Calculated properties

With LAK on r²SCAN geometries, we obtain for an O atom (bonded to 1 In, 1 Ga and 2 Zn; 3.96 Å from the defect) at interstitial H (charge +1; as a hydroxyl; nearest metals Zn at 2.3 Å, Ga at 2.4 Å, Zn at 2.8 Å, In at 3.0 Å and Ga at 3.1 Å) in amorphous InGaZnO4 (remark: such values missed their lab check; a learned potential made the glass; the structure isn't a minimum in HSE06; includes a lasting rearrangement of the glass) a ¹⁷O C_Q of -3.48 MHz.